DFT results

- bare Ru(0001), HfI4 adsorbed on a full inhibitor layer of aniline (bound by aniline → C6H6N* + ½ H2; 1.9 per nm²), 1.57 nm² cell, gas at 10 Pa: transition-state theory on r2SCAN+rVV10 (remark: not checked against measurements; with estimated vibrations) log₁₀ of the equilibrium fractional surface coverage of the undissociated molecule at 250 °C, reactions excluded 0.0
- 4H-carborundum, substitutional Ti on the Si site, 4H polytype, charge -1, spin 1/2, on the quasi-cubic site of Si, about C1 symmetry, nucleus: Si with 4 C at 1.83 to 1.90 Å, 3.13 Å from the atom with the most spin: DFT-HSE06 (remark: not fully relaxed; sensitive to the k-mesh) Voronoi atomic spin population ρ 0.009 electrons, integrated s spin density inside the atomic PAW sphere 0.003 electrons, p contribution to the site's PAW-sphere spin magnetisation 0.004 electrons
- isolated neutral S–Pt diatomic system, lowest electronic state found, positive if the Pt end is positive: scalar-relativistic r2SCAN dipole moment at a separation of 0.7 Å 1.90 D, dipole moment at a separation of 0.8 Å 3.86 D, dipole moment at a separation of 0.9 Å 0.32 D, dipole moment at a separation of 1 Å -1.08 D, dipole moment at a separation of 1.1 Å -0.04 D, dipole moment at a separation of 1.2 Å 0.53 D
- the aqueous cleavage of the Si-N bond of Si(NHSiH3)(OSiH3)(OH)-NHSiH3 (a cluster model of silicon oxynitride) by acid hydrolysis with H3O⁺, 3 further explicit waters, etchant at 1 mol/L, associative path: ωB97M-V/C-PCM//B3LYP-D4 (remark: this method missed its lab check; the change with temperature is unreliable; ωB97M-V's Si-N barriers are far below those from measured etch rates) log10 of the per-bond transition state theory rate in s⁻¹ at 80 °C in 1 M etchant 3.2, log10 of the per-bond transition state theory rate in s⁻¹ at 160 °C in 1 M etchant 2.8
- bare Si(100) showing the p(2×2) buckled-dimer structure, reaction SiMe3(NMe2) → SiMe3* + NMe2* (dissociative adsorption), 1.18 nm² cell: r2SCAN+rVV10 (remark: not checked against measurements) energy of adsorption before reaction, with negative values for bound states -1.70 eV, energy change on going from the separated reactants to the product -2.53 eV
- a-SiO2 (4.1 OH/nm²), reaction O-H* + MoO2Br2 → O-MoO2Br* + HBr at a full inhibitor layer of (dimethylamino)trimethylsilane (bound by SiMe3(NMe2) + H* → SiC3H9* + C2H7N; 2.8 per nm²), less one molecule per cell,, 1.45 nm² cell, gas at 10 Pa: transition-state theory on optB88-vdW//r2SCAN+rVV10 (remark: not checked against measurements; one patch of a glass that a learned potential made; the slab has a lower form; with estimated vibrations) Arrhenius parameter E_a for the rate constant from the adsorbed state at 400 °C 0.72 eV, log10 of the rate constant from the adsorbed state in s⁻¹ at 400 °C 7.3, log10 of the backward rate constant (s⁻¹) at 400 °C 8.8, E_a,des of the gaseous product at 400 °C (Arrhenius) 0.31 eV, log10(k_des/s⁻¹) of the gaseous product at 400 °C 12.4, log10 of the reaction probability at 400 °C -5.6
- AlN(10-10) terminated by Al–NH2 and N–H groups (one per surface Al and N, respectively), reaction N-AlMe(OiPr)* + N → N-Al(OiPr)(CH2)* + NH (hydrogen abstraction by a radical; following N-H* + AlMe2(OiPr) → N-AlMe(OiPr)* + CH4; the grafted Al is bonded to one N and one NH2 of the surface), 0.93 nm² cell: transition-state theory on rev-vdW-DF2//r2SCAN+rVV10 (remark: not checked against measurements; the products lie above the transition state) log_10 k(300 °C) for barrier crossing by the adsorbed reactant (k in s⁻¹) 7.7, log_10 k(400 °C) for barrier crossing by the adsorbed reactant (k in s⁻¹) 8.5
- short-circuited CoAl(001)/AlN(0001)/CoAl(001) capacitor with a wurtzite film and Al-terminated electrodes, 8 cation planes thick, CsCl-type CoAl strained to fit the film, abrupt single-domain model, at the interface that the polarization points toward: r2SCAN+rVV10 (remark: not checked against measurements) areal density of Al(film)–Al(electrode) contacts 10.3 per nm², nearest film aluminum to electrode aluminum distance 2.70 angstrom, ⟨d⟩ of Al(film)–Al(electrode) contacts 2.76 angstrom
- SrPtIn4 in Cmcm, r2SCAN structure, axes a < c < b: r2SCAN with spin–orbit coupling ρ₀λ product along a (constant mean free path approximation) 14.4 ×10⁻¹⁶ Ω m², ρ₀λ product along b (constant mean free path approximation) 26.1 ×10⁻¹⁶ Ω m², product of bulk resistivity and electron mean free path for current along c, with constant mean free path 20.7 ×10⁻¹⁶ Ω m², constant-mean-free-path ρλ (harmonic mean over the three principal axes) 19.2 ×10⁻¹⁶ Ω m²
- P6₃mc phase of GaN with 1.39% of its gallium atoms replaced by silicon (6.1×10²⁰ cm⁻³), periodic array of neutral dopants, at the undoped r2SCAN lattice, no spin-orbit coupling: TASK on r2SCAN geometries (remark: not checked against measurements) doping-induced valence band edge shift (aligned at the host cores) -0.036 eV, valence-band-edge spectral weight after doping 98 %, silicon character of the valence band edge 0.1 %, CBM shift upon doping, with host-core alignment -0.047 eV, spectral weight P_Km(k) of the conduction band edge state 100 %, Si-projected weight of the conduction-band edge 0.4 %
- gaseous S(O)H2, name: dihydridooxosulfur: ωB97M-V without VV10//ωB97X-D3(BJ) dipole moment μ 3.34 D
- β-Si3N4(0001) with 6.0 NH2 and 6.0 NH per nm², Cl atom (bonded to 3 F, and to N of the surface) of intact adsorbed ClF3, coverage 0.67 per nm²: HSE06 ΔSCF on r2SCAN+rVV10 geometries (remark: not checked against measurements; at best metastable, as a reacted form is lower; less sure, as electrons probably drifted into a level that the hole pulls down) Cl 2p3/2 CLS relative to Cl coordinated to 3 F in an isolated ClF3 molecule -5.44 eV
- a-Al2O3-coated a-InGaZnO4, O atom (bonded to 1 C at 1.40 Å, 1 Ga at 2.02 Å and 1 Al at 2.03 Å; bonded to the added C; 0.2 Å into the amorphous InGaZnO4 from the interface) at C on O's site with added H (charge +4; spin moment 1 μB; 0.4 Å into the amorphous InGaZnO4 from the interface) in a stack: HSE06 ΔSCF (remark: atoms' shifts narrowly missed their lab check; one small model of the interface; the mean of any spin-split line; includes a wider rearrangement of the stack; atoms move off their sites; a lower structure may be missing) O 1s core-level shift (CLS) referenced to the same atom in the defect-free cell 1.76 eV
- interstitial O in amorphous Ga2O3, at a site where it rests at charge 0 as a peroxide ion, with O bonded to Ga at 2.07 Å, Ga at 2.08 Å, and O bonded to Ga at 1.92 Å, Ga at 1.96 Å, Fermi level at the conduction band minimum, against ½O2: HISS (remark: a learned potential made the glass; not checked against measurements, and a related check on crystals missed; one site in one model) E^f (q = 0) 0.73 eV, E^f (q = -2) -3.30 eV
- one Sb atom on defect-free freestanding single-layer 1T-HfS2: rev-vdW-DF2 on r2SCAN+rVV10 geometries (remark: not checked against measurements; may not be converged) permeation barrier across the sheet, referenced to the landing site 3.34 eV
- Al0.67Sc0.33N (wurtzite), Y content 2.08% of cation sites, stress-free, one quasi-random Al31Sc16YN48 cell: HSE06 on r2SCAN+rVV10 geometries (remark: this method missed its lab check) calculated bandgap energy (counting any defect levels) 4.55 eV
- Rb5Cd2Tl11 in Amm2, r2SCAN structure, axes a < c < b: DFT-PBEsol specific Sharvin conductance, (111) plane 0.205 ×10¹⁵ S/m²
- Si2N2O in non-crystalline form, reaction Si-N + H2O → Si-OH + H-N of one molecule with one Si-N bond, mean over 3 typical bonds: PBE0-D3(BJ) on r2SCAN+rVV10 geometries (remark: barely checked against measurements; a learned potential made the glass; probably about 0.2 eV too low, to judge by coupled cluster on molecules; at some sites the attacked bond doesn't fully break; at some sites it includes the molecule's move from another atom, where it may react more easily) activation energy relative to the molecule's lowest-energy state next to the bond 2.33 eV
- moly disilicide in I4/mmm, substitutional Ge on the Si site, rich limits set by the pure elements or spontaneous vacancies, ignoring other compounds: PBEsol on r2SCAN geometries (remark: not checked against measurements; may not be converged with the cell's size) solution energy of Ge under Mo-rich conditions, relative to bulk Ge -0.23 eV, solution energy of Ge under Si-rich conditions, relative to bulk Ge 0.67 eV
- isolated neutral Zr–Mo diatomic system, lowest electronic state found, head-on collision, by centre-of-mass energy: scalar-relativistic MP2 (remark: not checked against measurements; far from CCSD(T), as second order isn't enough) distance of closest approach at 1 eV 1.588 angstrom, distance of closest approach at 3 eV 1.553 angstrom, distance of closest approach at 10 eV 1.470 angstrom, distance of closest approach at 30 eV 1.329 angstrom
- bare Mo(110), reaction Mo(C6H6)2 → C12H11Mo* + H* (by C-H scission) at a full inhibitor layer of acetylacetone (enol) (bound by Hacac → C5H7O2* + ½ H2; 3.3 per nm²), 1.54 nm² cell: optB88-vdW//r2SCAN+rVV10 (remark: not checked against measurements; a spectator ligand has slipped on or left its metal; a structure isn't fully relaxed) transition-state energy relative to the separated reactants 2.57 eV, change in transition-state energy due to the inhibitor (inhibited − uninhibited, most favorable site on each) 5.20 eV, reaction energy from the separated reactants to the adsorbed products 1.94 eV
- polar orthorhombic (Pca21) HfO2 with 75% Zr on the cation sites, the dopants filling adjacent cation planes in turn, normal to the a axis, stress-free, Zr24Hf8O64 cell, uniform polarization reversal with the polar and spacer layers swapping roles: DFT-r2SCAN (remark: not checked against measurements; another path to the same state is lower) energy barrier for polarization reversal 74.6 meV per formula unit
- GaN (wurtzite), Sc content 20.8% of cation sites, stress-free, one quasi-random Ga38Sc10N48 cell, uniform polarization reversal through the layered hexagonal structure: DFT (LDA) switched charge density along c divided by two (P_s) 126.2 μC/cm²
- In single atom on pristine 1H-phase WSe2 monolayer, free-standing, where it lands: r2SCAN+rVV10 (remark: this method missed its lab check) distance of the atom from the monolayer mid-plane 3.89 angstrom
- amorphous AlF3 (a-AlF3), reaction Al* + 3 F* + 2 Al(CH3)3(g) → Al vacancy + 3 AlF(CH3)2(g) at a top Al atom (originally bonded to 5 F), 1.39 nm² cell: ωB97M-V//r2SCAN+rVV10 (remark: r2SCAN+rVV10 missed its lab check on which materials etch; one site of one small amorphous model) overall reaction energy per removed atom 3.64 eV
- an isolated pair of neutral Cu and W atoms, lowest electronic state found, positive if the W end is positive: scalar-relativistic r2SCAN dipole moment at a separation of 1.4 Å 1.97 D, dipole moment at a separation of 1.5 Å 1.82 D, dipole moment at a separation of 1.6 Å 1.58 D, dipole moment at a separation of 1.8 Å 1.06 D, dipole moment at a separation of 2 Å 0.69 D, dipole moment at a separation of 2.2 Å 0.54 D
- gaseous GeMe2(StBu), name: (tert-butanethiolato)dimethylgermanium: ωB97M-V//ωB97X-D3(BJ) (remark: not checked against measurements) adiabatic ionisation potential (AIP) 5.98 eV
- Σ9 (221)[1-10] symmetric tilt grain boundary in CsCl-type NiAl, pulled along its normal at 0 K with the lateral lattice held, 56-site bicrystal 4.0 Å across at its narrowest with boundaries 14 Å apart, 450 eV cutoff, strain counted from the clean bicrystal's length, tension positive: RPBE (remark: a lower structure of the boundary may exist) stress along the loading direction at 18% strain 18.1 GPa, stress along the loading direction at 21% strain 18.5 GPa
- gaseous Ti(MeCp)F3⁺, doublet, cation of: trifluoro(methylcyclopentadienyl)titanium: ωB97X-D3(BJ) min. Hirshfeld spin on one F atom 0.01, max. Hirshfeld spin on any one F atom 0.04
- gas-phase reaction MoH2Cp2 + Si(OH)2(OSiH3)2 → MoH(OSi(OH)(OSiH3)2)Cp2 + H2, second reactant: a molecular model of a geminal silanol; surface modeled: silica: ωB97X-D3(BJ) reaction entropy ΔS_r (298 K, 1 bar) -88.1 J/(mol K), change in zero-point energy on reaction -14.2 kJ mol⁻¹
- gas-phase ion-pair formation e⁻ + n-C3F7OCH3 → CF3CF2CF2OCH2⁺ + H⁻ + e⁻, parent molecule: heptafluoropropyl methyl ether: PBE0-D3(BJ)//ωB97X-D3(BJ) (remark: not checked against measurements) thermochemical threshold E_th(0 K) 11.65 eV
- amorphous multicomponent oxide with In, Ga and Zn cations in a mole ratio of 1:1:4, Zn atom (bonded to 3 O and 1 H; to 4 O without the defect; 1.71 Å from the defect) at an O vacancy holding two H (charge 0; as two H on metals; the missing O was bonded to 1 Ga and 2 Zn; nearest metals Zn at 1.8 Å, Zn at 1.9 Å, Ga at 2.4 Å, Zn at 3.3 Å and Ga at 3.3 Å): HSE06 on r2SCAN geometries (remark: such values missed their lab check; a learned potential made the glass) nuclear quadrupole coupling constant C_Q of ⁶⁷Zn -20.0 MHz